Simulation summary

CaPd2As2 (I4/mmm), (101) facet, a half-occupied layer of Ca termination above Pd by r2SCAN -> outer atoms move out from slab middle (Ca) -0.44 Å
CaMgGe (Pnma), Va_Ge by r2SCAN with HSE06 band edges (remark: further charges may be stable) -> unpaired electrons (charge +1) 1
CdZn7Se8 (F-43m), Zn vacancy, site 4b at 0.5 0.5 0.5 by r2SCAN with HSE06 band edges -> zero phonon line (electron capture at charge -1) 1.34 eV, relaxation energy (electron capture at charge -1) 0.38 eV, mean phonon energy (electron capture at charge -1) 18 meV, lower bound on the Huang Rhys factor (electron capture at charge -1) 20.8, classical barrier to nonradiative capture (electron capture at charge -1) 0.60 eV, emission peak if radiative (electron capture at charge -1) 0.96 eV
γ-MoC (P-6m2), (10-11) surface, ending in Mo over C by r2SCAN -> work function 3.91 eV [lab value: MoC (phase not stated): work function = 3.8 eV]
C4H12CaO10 (P-1), (010) facet, H termination above H and H by r2SCAN+rVV10 -> tensile surface stress averaged over directions 0.2 N/m
monoclinic hafnium(IV) oxide (P21/c), Va_O by PBE0 -> transition level above valence band (+2/+1) 4.01 eV, transition level above valence band (+1/0) 4.40 eV, transition level above valence band (0/-1) 5.72 eV, transition level above valence band (-1/-2) 6.05 eV
CrTeI (Pmmn) by r2SCAN+rVV10 -> volume 30.1 Å³/atom
Ag2BiO3 (Pnn2), N on O's site, site 4c at 0.2 0.82 0.82 by HSE06 -> transition level above valence band (+2/-1) 0.39 eV, transition level below conduction band (+2/-1) 1.19 eV
RbAg3Te2 (C2/m), (010) facet, RbAg3Te2 termination above RbAg3Te2 by r2SCAN+rVV10 -> surface energy 0.49 J/m2
gasparite-(La) (lanthanum orthoarsenate), (010) facet, a half-occupied layer of O termination above O, from the bulk band edges by HSE06 -> ionization potential 8.39 eV
YAgSi (P-62m), neutral Va_Si, Wyckoff 1a, (x, y, z) = (0, 0, 0), Si-rich chemical potentials by r2SCAN -> formation energy 1.62 eV
Zn2MoO4(TeO3) (P21), Al_Zn, Wyckoff position 2a (0.02, 0, 0.26) by r2SCAN with HSE06 band edges -> unpaired electrons (charge +1) 0.00, unpaired electrons (charge 0) 1, unpaired electrons (charge -1) 0.00